Calculated properties

Q: What does ωB97X-D3(BJ) give for the gas-phase conversion of ScCl$_{3}$ to Sc(CH$_{3}$CH$_{2}$O)Cl$_{2}$ via protonolysis by CH$_{3}$CH$_{2}$OH with release of HCl?
A: The Sc-O distance (new bond in the first product) is 1.82 Å, the Sc-O Mayer bond order (new bond in the first product) is 1.04, the Hirshfeld charge on the Sc in the first product is 0.73 e, the H-Cl distance (new bond in the second product) is 1.28 Å and the H-Cl Mayer bond order (new bond in the second product) is 0.99.

Q: What does B3LYP-D4/C-PCM give for TS3 (aq.) for breaking the Sc-O bond of cluster Sc(OH)$_{2}$(H$_{2}$O)-OSc(OH)$_{2}$(H$_{2}$O) (modelling Sc$_{2}$O$_{3}$) with H$_{2}$O$_{2}$, its O-O bond intact (3 further explicit waters, etchant at 1 mol/L, a path on which the metal first binds the new group; at this point: Sc-O breaks)?
A: The Sc-O distance (bond to the leaving group) is 3.010 Å and the magnitude of the imaginary frequency is 87 cm-1.